At the HSE06 hybrid DFT level, tetragonal YScGa in P4/nmm shows a density of states within about 0.2 eV of the Fermi level of 0.760 states/eV per atom.
At the r2SCAN meta-GGA level, a neutral missing zirconium atom in trigonal HfZrTi4N6 in P3m1 (48 atoms per supercell) shows a mean outward shift of the defect site's first shell of neighbours of 0.046 Å and a largest shift of a host atom of 0.095 Å.
At the TM level, Mg4Al3GaS10 in Cm (remark: doubtful: it includes the strain energy of another functional's geometry) shows an energy of mixing from Mg2Ga2S5 and Mg2Al2S5 in the P-3m1 structure of 0.017 meV/atom.
At the HSEsol level, the (110) surface of NpO2 in Fm-3m (9.4 Å film) shows an ionization energy of 3.99 eV.
According to DFT (PBEsol), orthorhombic Cu2Al (001) in Cmcm (10.6 Å slab) has a density of states within about 0.2 eV of the Fermi level of 0.293 states/eV per atom.
At the PBE0 level, aluminum-site bismuth (next to 3 C) in rhombohedral Al6C3N2 in R-3m (site fraction 1/18) shows a largest spin moment on one atom of 0.000 μB.
According to DFT (PBEsol), orthorhombic rhodium germanide (001) in Pnma (9.7 Å slab) has a mean distance to the nearest neighbour of 2.443 Å, a distance between the film's outermost nuclei of 8.546 Å and a shortest distance between two atoms of 2.434 Å.
At the GAM level, monoclinic YRh2PtB in P2/m shows a density of states within about 0.4 eV of the Fermi level of 0.124 states/eV per atom.